Computed values

| crystal | space group | method | formation energy [eV/atom] |
|---|---|---|---|
| Sn4PdCo | R-3m | DFT-r2SCAN | -0.14 |